When tetragonal SrNi₂Ge₂ (101) (space group I4/mmm) (7.7 Å film) is calculated with GGA-PBEsol, the mean distance to the nearest neighbour is 2.420 Å, the distance between the film's outermost nuclei is 6.550 Å and the shortest distance between two atoms is 2.259 Å.

When a neutral niobium-site vacancy in trigonal HfTaNbC₃ (space group P3m1) (24-atom cell, from the pure elements) is calculated with MACE-MPA-0 (machine-learned potential), the defect formation energy is 5.53 eV.